First-principles data

compound  case  functional  remark  F 1s core ionization energy (relative to the vacuum level of the surface with no adsorbate, calibrated using one experimental peak) [eV]
bare α-Al2O3(0001)  F atom (bonded to Ta; one of 2 alike) of intact adsorbed TaF5, coverage 0.73 per nm²  HSE06 ΔSCF on r²SCAN+rVV10 geometries  its lab check passed, but had no case like this  689.82
bare AlN(10-10)  F atom (bonded to Al of the surface) of reacted hexafluoroacetylacetone (enol) (split into C5H2F5O2 (on Al and N) and F (on Al)), coverage 1.08 per nm²  HSE06 ΔSCF on r²SCAN+rVV10 geometries  its lab check passed, but had no case like this; other products may be lower  688.55
fluorinated monoclinic HfO2(001), with 7.6 bridging F per nm²  F atom (bonded to B) of intact adsorbed BF3, coverage 0.95 per nm²  r²SCAN ΔSCF on r²SCAN+rVV10 geometries  its lab check passed, but had no case like this; one of several forms of this termination; the surface is metastable, as it has a lower form  691.99